DFT results

formula, case, functional, remark, NQCC C_Q for ¹⁷O [MHz]
amorphous In-Zn-O with In:Zn = 5:1, "O atom (bonded to 4 In; 3.88 Å from the defect) at an O vacancy holding two H (charge 0; as two H on metals; the missing O was bonded to 3 In; nearest metals In at 1.8 Å, In at 2.2 Å, In at 2.3 Å, In at 3.1 Å and In at 3.3 Å)", LAK on r²SCAN geometries, such values missed their lab check; a learned potential made the glass; includes a lasting rearrangement of the glass, 2.35